Simulation summary

DFT (LDA) predicts that Li4Cl3F (#221) (remark: doubtful: the cell and its end members may not have kept one structure) has a mixing energy relative to LiCl and LiF in the Fm-3m structure of 123.8 meV atom⁻¹.